| compound | space group | case | theory | result |
|---|---|---|---|---|
| PtSbTe | P213 | - | PBEsol | formation energy -0.4 eV per atom |
| Ca23MgHf4O32 | Cmmm | - | r2SCAN0 | density 4.25 g/cm³; energy above competing phases 29 meV/atom |
| Sr3Bi2Te2S4 | R-3m | (0001) surface | r2SCAN+rVV10 | ionization potential 5.9 eV |
| Cu2ZnSiTe2S2 | C2 | face: (1 0 1) | a search for surface states (r2SCAN) | theoretical part of the gap that surface states fill 0.23 eV; theoretical reach of filled surface states into the gap 0.00 eV; theoretical reach of empty surface states into the gap 0.23 eV |
| Ta6V7 | R-3m | - | BEEF-vdW | density 11.65 g/cm³; energy above competing phases 19 meV/atom; states at Fermi level 1.22 per eV per atom |
| Sr3WO6 | R-3 | (01-12) surface | r2SCAN+rVV10 | surface energy 1.1 J/m² |
| Sc3PS2 | Immm | - | r2SCAN | formation energy -2.0 eV per atom |
| SrCu7O12 | Im-3 | - | r2SCAN | formation energy -0.8 eV per atom |
| CeRhZn2 | Cmcm | (100) slab | r2SCAN | surface energy 1.2 J/m² |
| Sc5Rh2Al4 | Pbam | - | r2SCAN | bulk modulus 96 GPa |
| Dy2MnIr3 | P63/mmc | (10-13) surface | r2SCAN | surface energy 1.9 J/m² |
| ordered Mg0.25Cd0.75S | P-43m | substitutional Cu impurity at the Cd site | the study of a defect (r2SCAN+rVV10, against HSE06's band edges) | defect's formation energy in mid-gap, under the growth that favours it 0.77 eV |
| Cu2IrO5 | C2/c | (100) slab | r2SCAN | adsorption energy of whole H2 in r2SCAN -0.09 eV |
| Sc3Cu2Ag | P4/mmm | (103) slab | r2SCAN+rVV10 | surface energy 1.5 J/m² |
| MgCdTeS | P3m1 | - | r2SCAN+rVV10 | formation energy -1.0 eV per atom |
| orthorhombic MnAl6 | - | - | r2SCAN | shear modulus 69 GPa; Young's modulus 165 GPa |